First-principles data

Mg2Pd2In3 in C2/m, (100) surface, 4.6 Å film | optB88-vdW (remark: doubtful: it includes the strain energy of another functional's geometry) | surface energy per unit area 1.02 J/m2
AuAsTe in Pnma, (110) surface, 8.5 Å film | mBEEF (remark: doubtful: it includes the strain energy of another functional's geometry) | surface energy per unit area 0.34 J/m2
radium cadmium phosphide RaCd₂P₂ in I4/mmm, No. 139, (101) face, 12.2 Å thin film | HSE | surface energy per unit area 0.57 J/m2
K₂HOBr(100) surface in P2₁/m, No. 11, 6.3 Å thin film | r²SCAN | surface energy per unit area 0.22 J/m2
Ba₃MnSb₂O₆(10-10) surface in P-3m1, No. 164, 5.0 Å thin film | r²SCAN | surface energy per unit area 0.71 J/m2
lutetium zirconium oxide Lu₂Zr₂O₇ in C2/m, No. 12, (010) face, 9.2 Å thin film | GGA-PBEsol | surface energy per unit area 1.26 J/m2
InSn2Sb in I-42d, (110) surface, 7.0 Å film | mBEEF (remark: doubtful: it includes the strain energy of another functional's geometry) | surface energy per unit area 0.48 J/m2
Au-Ag-Zn compound Au₂AgZn in P4/mmm, No. 123, (110) face, 6.3 Å thin film | HSE (remark: doubtful: it includes the strain energy of another functional's geometry) | surface energy per unit area 0.90 J/m2